Simulation summary

At the DFT-r2SCAN level, vanadium on the titanium sublattice at the γus configuration for (101̄0) slip by 1/3[1̄21̄0] in hexagonal titanium (P6₃/mmc) (remark: an electronic state is unsure; this method probably overstates the magnetism) shows a d_min(V–X) at the site nearest the fault plane, X = any neighboring atom of 2.608 Å and a shortest interatomic distance to V at a site far from the fault of 2.789 Å.